{"formula": "Mg₂CrB₆", "sg": "Pbam, no. 55", "xc": "r²SCAN", "⟨q_Bader⟩(Mg) [e]": 1.69, "⟨q_Bader⟩(Cr) [e]": 0.96, "⟨q_Bader⟩(B) [e]": -0.73}
{"formula": "HfNiIrZn", "sg": "I-4m2", "xc": "r²SCAN", "⟨q_Bader⟩(Hf) [e]": 1.71, "⟨q_Bader⟩(Ni) [e]": -0.38, "⟨q_Bader⟩(Ir) [e]": -1.53, "⟨q_Bader⟩(Zn) [e]": 0.21}
{"formula": "Ca₆CoN₅", "sg": "P6₃/mcm, no. 193", "xc": "r²SCAN", "⟨q_Bader⟩(Ca) [e]": 1.42, "⟨q_Bader⟩(Co) [e]": 0.73, "⟨q_Bader⟩(N) [e]": -1.85}
{"formula": "LaAgP₂Se₆", "sg": "P3̄1c, no. 163", "xc": "r2SCAN+rVV10", "⟨q_Bader⟩(Ag) [e]": 0.34, "⟨q_Bader⟩(La) [e]": 1.87, "⟨q_Bader⟩(P) [e]": 0.44, "⟨q_Bader⟩(Se) [e]": -0.51}
{"formula": "YScZn₂", "sg": "P4/mmm, no. 123", "xc": "r²SCAN", "⟨q_Bader⟩(Y) [e]": 1.47, "⟨q_Bader⟩(Sc) [e]": 1.44, "⟨q_Bader⟩(Zn) [e]": -1.46}
{"formula": "Cs₃PbHg₂Cl₉", "sg": "P3̄m1, no. 164", "xc": "r2SCAN+rVV10", "⟨q_Bader⟩(Cs) [e]": 0.89, "⟨q_Bader⟩(Pb) [e]": 1.32, "⟨q_Bader⟩(Hg) [e]": 0.95, "⟨q_Bader⟩(Cl) [e]": -0.65}
{"formula": "CsTl₂AcBr₆", "sg": "R3, no. 146", "xc": "r2SCAN+rVV10", "⟨q_Bader⟩(Cs) [e]": 0.86, "⟨q_Bader⟩(Tl) [e]": 0.69, "⟨q_Bader⟩(Ac) [e]": 2.17, "⟨q_Bader⟩(Br) [e]": -0.73}
{"formula": "C₁₂H₇BrN₂O₂S", "sg": "P1̄, no. 2", "xc": "r2SCAN+rVV10", "⟨q_Bader⟩(C) [e]": 0.33, "⟨q_Bader⟩(H) [e]": 0.09, "⟨q_Bader⟩(O) [e]": -1.20, "⟨q_Bader⟩(N) [e]": -1.27, "⟨q_Bader⟩(S) [e]": 0.36, "⟨q_Bader⟩(Br) [e]": 0.03}